formula, space group, system, functional, remark, zero-field splitting D (spin-spin part only) [MHz], size of the zero-field splitting E (spin-spin part only) [MHz]
C, Fd-3m, "F on C's site, charge -1, spin 1, about C3v symmetry", r2SCAN on HSE06 geometries, such values missed their lab check; not corrected for spin contamination, 3375, 0.00